compound; system; theory; remark; largest free energy barrier at 25 °C measured from the reactants or any preceding minimum [kJ mol⁻¹]; log10 of the Eyring rate constant per bond (s⁻¹) at 25 °C and 1 M etchant
H3PO4-mediated Si–O bond scission in the SiO2 model cluster Si(OSiH3)(OH)F-OSiH3 in water; microsolvated by 3 extra waters, 1 mol/L etchant, associative route; r2SCAN-D4/SMD//B3LYP-D4; this method missed its lab check; 51.8; 3.7